DFT results

Within HISS, the cesium potassium lithium telluride CsKLi2Te2 in P4mm is found to have a calculated band gap of 3.21 eV.
Sc2PN in P4/mmm was studied in HISS, where its calculated band gap equals 0.00 eV.
Within TASK, Ba2SrZr3O9 in P63/mmc is found to have a calculated band gap of 4.47 eV.
Within HSE12s, the copper zinc arsenide CuZnAs in P6_3mc (remark: doubtful) is found to have a calculated band gap of 0.26 eV.
Within DFT-r2SCAN, 1T-CrS2 is found to have a calculated band gap of 0.00 eV.
Within GW (G0W0 from r²SCAN), HfSSe in P3m1 (under 4 GPa) is found to have a calculated band gap of 0.95 eV.
HfGeO4 in I4_1/amd was studied in r²SCANh, where its calculated band gap equals 5.92 eV.
ordered Ba0.25Ca0.75Se in P4/mmm (under 2 GPa) was studied in DFT-r2SCAN, where its calculated band gap equals 2.28 eV.